crystal & system & method & result \\
\hline
intermediate in the aqueous oxidation of the Si-H bond of Si(SiH3)(NH2)(OH)-H (a cluster model of silicon with nitrogen) by HO2⁻ & 3 further explicit waters, etchant at 1 mol/L, multistep oxidation; at this point: adduct & B3LYP-D4/C-PCM & Si-H distance (bond to the leaving group) 1.495 Å \\
gaseous SiHFI2⁻ & doublet, anion of: fluorodiiodosilane & ωB97X-D3(BJ) & Si-H distance 1.495 Å; Si-F distance 1.630 Å; Si-I distance (center to ligand) 2.662 Å; F-Si-H angle 104 degrees; F-Si-I angle 97 degrees; H-Si-I angle 97 degrees \\
gaseous SiHMe(OEt) & name: ethoxohydrido(methyl)silicon & ωB97X-D3(BJ) & Si-H distance (center to ligand) 1.504 Å; Si-C distance (center to ligand) 1.868 Å; Si-O distance 1.652 Å; C-Si-H angle 111 degrees; C-Si-O angle 107 degrees; H-Si-O angle 109 degrees \\
intermediate in the aqueous oxidation of the Si-H bond of Si(SiH3)(OH)2-H (a cluster model of silicon) by H2O2 & 3 further explicit waters, etchant at 1 mol/L, multistep oxidation; at this point: adduct & B3LYP-D4/C-PCM & Si-H distance (bond to the leaving group) 1.503 Å \\
gas-phase silylation TS for SiH2Cl2 + Si2Cl6 → SiHCl2SiCl3 + SiHCl3 & on the singlet surface & ωB97X-D3(BJ) & Si-H distance (breaking bond) 1.63 Å; Si-H Mayer bond order (breaking bond) 0.42; Si-Si distance (breaking bond) 2.79 Å; Si-Si Mayer bond order (breaking bond) 0.42; Si-Si distance (forming bond) 2.74 Å; Si-Si Mayer bond order (forming bond) 0.43 \\
TS of the ligand exchange SiH2I2(g) + SiH2Cl2(g) → SiHClI2(g) + SiH3Cl(g) & on the singlet surface & ωB97X-D3(BJ) & Si-H distance (forming bond) 1.63 Å; Si-H Mayer bond order (forming bond) 0.42 \\
the gas-phase abstraction SiHCl3 + H → SiCl3 + H2 & - & ωB97X-D3(BJ) & Si-H distance (reacting bond in the first reactant) 1.47 Å; Si-H Mayer bond order (reacting bond in the first reactant) 0.94; Hirshfeld charge on the Si in the first reactant 0.35 e \\
SiH2Cl2 + (CH3)3CNH2 → SiHCl2NHC(CH3)3 + H2 protolysis transition state in the gas phase & on the singlet surface & ωB97X-D3(BJ) & Si-H distance (breaking bond) 1.83 Å; Si-H Mayer bond order (breaking bond) 0.51; H-N distance (breaking bond) 1.26 Å; H-N Mayer bond order (breaking bond) 0.40; Si-N distance (forming bond) 1.83 Å; Si-N Mayer bond order (forming bond) 0.81 \\